Calculated properties

[r2SCAN+rVV10//rev-vdW-DF2] NiCp(NO) adsorbed on Ni-terminated δ-Ni2Si(100) (axes b < a < c) precovered with 22.9 Ni per nm², slab area 1.05 × 10⁻¹⁴ cm² per cell (remark: the same calculation in rev-vdW-DF2 missed its lab check on clean surfaces; may include the slab's own magnetism): adsorption energy (negative if bound) = -4.01 eV
[RPBE ΔSCF on r2SCAN+rVV10 geometries] Pd(111) (clean surface), F atom (bonded to 3 Pd of the surface; one of 2 alike) of reacted XeF2 (split into Xe (on Pd) and 2 × F (on Pd)), 0.95 nm⁻² coverage (remark: not checked against measurements; other products may be lower): core-level F 1s binding-energy shift (relative to F bonded to Xe in gaseous XeF2, after adding the adsorbate-free surface's work function) = -4.12 eV
[DFT (r2SCAN)] Mo3Si in Pm-3n, interstitial Cl, under 1 bar of Cl2, if no compound forms (remark: not checked against measurements): log10 of the solubility in Cl atoms per host atom (100 °C) = -108.3, log10 of the solubility in Cl atoms per host atom (400 °C) = -62.0, log10 of the solubility in Cl atoms per host atom (800 °C) = -40.5
[HISS] As on Si's site near the interface of Si4O5N2 on Si(001), 1.6 Å into the amorphous Si4O5N2 from interface 2, at a site bonded to 1 N + 3 O (remark: one site in one model; includes a wider rearrangement of the stack; not converged with the cell's size; the same calculation in HSE06 missed its lab check): effective correlation energy U (charge 0) = 0.62 eV
[DFT (r2SCAN)] amorphous In-Zn oxide (In:Zn = 2:1), O atom (bonded to 4 In; 2.44 Å from the defect) at an O vacancy holding one H (charge +1; as H on metal; the missing O was bonded to 3 In and 1 Zn; nearest metals In at 2.1 Å, Zn at 2.4 Å, In at 2.6 Å, In at 2.7 Å and In at 3.0 Å) (remark: such values missed their lab check; a learned potential made the glass; includes a lasting rearrangement of the glass): quadrupole coupling C_Q of ¹⁷O = -1.17 MHz, field-gradient asymmetry η = 0.56
[PBEsol ΔSCF on r2SCAN+rVV10 geometries] Ta(110) (clean surface), N atom (in C6H18N3Si; bonded to 2 C and Si, and to Ta of the surface; one of 2 alike) of reacted SiH(NMe2)3 (split into C6H18N3Si (on Ta) and H (on Ta)), 0.81 nm⁻² coverage (remark: not checked against measurements; other products may be lower): core-level N 1s binding-energy shift (relative to N bonded to 2 C and Si in gaseous SiH(NMe2)3, after adding the adsorbate-free surface's work function) = 0.19 eV
[PW6B95-D3(BJ)//ωB97X-D3(BJ)] gas-phase insertion Ti(N(CH3)2)2Cl2 + SiCl2 → Ti(N(CH3)2)2(SiCl3)Cl (remark: the same calculation in ωB97M-V missed its lab check on transition metals' reaction enthalpies): reaction enthalpy at 298 K = -90.4 kJ/mol
[DFT (r2SCAN)] non-crystalline In–Ga–Zn oxide with [In]:[Ga]:[Zn] = 5:1:3, Zn atom (bonded to 4 O; 3.11 Å from the defect) at interstitial H (charge -1; as a hydroxyl; nearest metals Zn at 2.5 Å, Zn at 2.8 Å, In at 2.8 Å, In at 2.8 Å and Zn at 2.8 Å) (remark: such values missed their lab check; a learned potential made the glass; it may ionize in a larger cell; metals trap two of the electrons, and in HSE06 such forms are almost never as stable as charge +1; includes a lasting rearrangement of the glass; the sign means little, as η is near 1): quadrupole coupling C_Q of ⁶⁷Zn = -17.5 MHz, field-gradient asymmetry η = 0.97
[PBEsol ΔSCF on HSE06 geometries] SiO2 on 4H-SiC(11-20), Si atom (bonded to 2 O at 1.76 to 1.79 Å, 1 C at 1.81 Å and 1 Si at 2.31 Å; 2.6 Å from the defect's centre; 0.8 Å into the amorphous SiO2 from the interface) at Si on C's site (charge +2; 0.3 Å into the 4H-SiC from the interface) in a stack (remark: atoms' shifts narrowly missed their lab check; one small model of the interface; includes a wider rearrangement of the stack; atoms move off their sites; the frozen core made Si's shifts 12% too large in test molecules; not converged with the cell's size): core-level Si 2p binding-energy shift (relative to the same atom without the defect) = 1.44 eV, initial-state part of the Si 2p shift (relative to the same atom without the defect) = 1.41 eV
[HSE06 + one-dimensional multiphonon theory] bixbyite indium oxide in Ia-3, #206, tin at the indium position next to the indium vacancy, In sites with 6 O ligands, mean bond length 2.18 Å, and 6 O ligands, mean bond length 2.19 Å, net spin moment 2 μB when the charge is +2 and 1 μB when it is +1 (remark: the carrier changes its orbital on the way; other routes probably dominate; depends on where the coupling is taken; such values missed their lab check badly, and real capture can be far faster): direct multiphonon capture cross-section at 300 K (electron capture at charge +2) = 3.2e-16 cm², direct multiphonon capture cross-section at 150 K (electron capture at charge +2) = 8.3e-17 cm², direct multiphonon capture cross-section at 450 K (electron capture at charge +2) = 8.4e-16 cm², direct multiphonon capture coefficient at 300 K (electron capture at charge +2) = 8e-09 cm³/s, activation energy of the capture cross-section near 300 K (electron capture at charge +2) = 0.06 eV
[r2SCAN+rVV10] single Bi adatom on F-terminated Si(111) (one F per surface Si atom) (remark: the adatom is metastable, as it's lower once it enters or rearranges the surface; an idealized termination): distance to the nearest F atom (at its lowest site) = 3.56 Å, height above the clean surface's outermost atom (at its lowest site) = 2.76 Å, Bader charge (at its lowest site) = 0.09 e, magnitude of its Hirshfeld spin moment (at its lowest site) = 2.84 μB
[binary-encounter-Bethe (BEB) theory on G0W0 levels//ωB97X-D3(BJ)] gaseous InMeCl, name: chloro(methyl)indium (remark: this method missed its lab check): peak total electron-impact ionization cross section = 11.5 Å²
[HSE06 on r2SCAN geometries] amorphous In-Ga-Zn oxide (In:Ga:Zn = 2:3:1), H atom (neighbours In at 1.83 Å (which has 5 O), In at 2.10 Å (5 O); nearest O at 2.49 and 2.59 Å) at an O vacancy holding two H (charge 0; as two H on metals; the missing O was bonded to 1 In and 2 Ga; nearest metals Ga at 1.8 Å, In at 2.2 Å, Ga at 2.4 Å, Ga at 3.4 Å and Ga at 3.8 Å) (remark: such values missed their lab check, which had only other elements; a learned potential made the glass): quadrupole coupling C_Q of ²H = 0.038 MHz, field-gradient asymmetry η = 0.67
[rev-vdW-DF2//r2SCAN+rVV10] α-cristobalite SiO2(101) with 4.9 single silanols per nm², reaction O-ZnMe* + H → O-Zn(CH2)* + H2 (hydrogen abstraction by a radical; following O-H* + ZnMe2 → O-ZnMe* + CH4; the grafted Zn is bonded to one O of the surface), 1.63 nm² cell (remark: not checked against measurements): adsorption energy before reaction (negative if bound) = -0.08 eV, reaction energy (from the separated reactants to the separated products) = -0.13 eV, reaction energy (from the separated reactants to the adsorbed products, before desorption) = -0.22 eV, desorption energy of the gaseous product = 0.08 eV
[r2SCAN-D4//ωB97X-D3(BJ)] the gas-phase dissociation Cu(MeCp)2 → Cu(MeCp) + MeCp (remark: not checked against measurements): bond dissociation energy at 0 K = 2.58 eV
[r2SCAN on r2SCAN+rVV10 geometries] clean TiN(100), surface Ti atom (bonded to H and 5 N; 0.1 Å above the adsorbate-free surface's top heavy atom) beside the adsorbed product of the step H2S → SH* + H* (H2S dissociates at a bond to H), 0.86 nm⁻² coverage (remark: the product may have lower forms): Bader charge of Ti (ground state) = 1.89 e, Bader charge of Ti (with the core hole, counting its charge) = 1.51 e
[LC-ωPBE-D3(BJ)/SMD//B3LYP-D4] wet-etch step in which aqueous HF2⁻ and NH4⁺ together break the Al-N bond of the AlN model Al(OH)2(H2O)-NHAl(OH)2(H2O), pathway with the new ligand coordinating to the metal first, 3 additional explicit waters, preformed etchant complex at 1 mol/L (remark: this method missed its lab check; the change with temperature is unreliable; the metal has fewer neighbors than in many solids, so may react far more easily than its film; the metal may hold too few waters; ωB97M-V's barriers on metals are below measured ones; forms with a further bridge, which can be much lower, were left out): log10 of the Eyring rate per bond in s⁻¹ (80 °C, 1 mol/L of preassociated etchant) = 5.4
[DFT (r2SCAN)] amorphous oxide of Ga and Zn in the atomic ratio 1:2, O atom (bonded to 4 Zn; 3.28 Å from the defect) at an O vacancy holding one H (charge +1; as H on metal; the missing O was bonded to 1 Ga and 2 Zn; nearest metals Ga at 1.8 Å, Zn at 1.9 Å, Zn at 2.4 Å, Zn at 3.3 Å and Zn at 3.4 Å) (remark: not checked against measurements; a learned potential made the glass; without the cell's charged background, about 0.2 eV higher per unit of positive charge; with the core hole its sign may differ): initial-state O 1s binding-energy shift (relative to its element's mean in the defect-free film) = 0.54 eV, initial-state O 1s binding-energy shift (relative to the same atom without the defect) = 0.30 eV
[r2SCAN-D4/SMD//B3LYP-D4] Si-Si bond cleavage in Si(SiH3)2(OH)-SiH3 (a cluster model of silicon) by OH⁻ in aqueous solution, 6 extra explicit H2O, [etchant] = 1 M, associative pathway (remark: this method missed its lab check): Gibbs energy barrier at 25 °C (largest rise from the reactants or any minimum reached first) = 58.0 kJ/mol, log10 of the Eyring rate per bond in s⁻¹ (25 °C, 1 mol/L of etchant) = 2.6
[r2SCAN+rVV10//rev-vdW-DF2] reaction Ru(dmbd)(CO)3* → Ru(CH3C(CH2)C(CH2)CH2)(CO)3* + H* on Ru(10-15), dmbd: 2,3-dimethylbutadiene (remark: this method puts whole depositions too far uphill): reaction energy (each species adsorbed separately) = -0.27 eV
[r2SCAN+rVV10 on r2SCAN geometries] interstitial Be atom in fluorinated silicate glass (SiOF) containing 7% F, in the 0 charge state, mean over the most stable site of each cell (remark: not checked against measurements; the glass is a bond-switching model): solution energy (against bulk Be) = 0.59 eV, solution energy (against a free Be atom) = -3.29 eV
[harmonic transition-state theory on rev-vdW-DF2] reaction Al(N(CH3)2)3* → Al(N(CH3)2)2* + N(CH3)2* on Al-terminated θ-CuAl2(001) precovered with 2.2 Me-amd per nm², 1.83 nm² cell, Me-amd: N,N'-dimethylacetamidinate (remark: this method missed its lab check on clean surfaces' barriers; the layer rearranges into a higher form than its reference, and a lower one may exist; the layer has a lower arrangement that the search missed; may be too fast, as any rise to the separated fragments isn't counted): log10 of the forward rate constant in s⁻¹ (200 °C) = 0.9, log10 of the forward rate constant in s⁻¹ (300 °C) = 3.1, log10 of the forward rate constant in s⁻¹ (400 °C) = 4.7
[r2SCAN+rVV10] a-InGaZnO4 terminated by OH at an areal density of 6.9 nm⁻², band of the C-C stretch of CH3 bonded to C (mixed with the skeletal bend at SiH2 bonded to N and O; bend of OH bonded to Ga and In; the 3rd highest in wavenumber of 3 such; one mode per cell) at the reacting site before the step O-H* + O-SiH2(NHtBu)* → (O)2SiH2* + tBuNH2 (earlier: SiH2(NHtBu)2 binds at O-H and loses NHtBu as tBuNH2), computational cell 1.2 nm² in area (remark: not checked against measurements; one small patch, and a learned potential made the glass): infrared intensity (per cell, field normal to the surface) = 24 km/mol
[ωB97X-D3(BJ)] the transition state of the gas-phase ligand exchange RhCl3 + In(CH3)3 → Rh(CH3)Cl2 + In(CH3)2Cl, singlet path: Rh-Cl distance (breaking bond) = 2.26 Å, Rh-Cl Mayer bond order (breaking bond) = 0.85, In-C distance (breaking bond) = 2.59 Å, In-C Mayer bond order (breaking bond) = 0.19, Rh-C distance (forming bond) = 2.09 Å, Rh-C Mayer bond order (forming bond) = 0.89